Calculated properties

Crystal; Symmetry; Case; Method; Result
Al₂Co₆Ni₃Ir; #156; in the IrNi₃Ag₆Al₂ lattice; DFT (PBEsol); "density of electronic states g(E) within roughly 0.4 eV on either side of the Fermi level 1.377 states/eV per atom; spin polarization near the Fermi level -63.10 %; largest on-site spin moment 1.961 Bohr magnetons"
MoIn; #129; -; DFT (PBEsol); density of electronic states g(E) within roughly 0.2 eV on either side of the Fermi level 0.508 states/eV per atom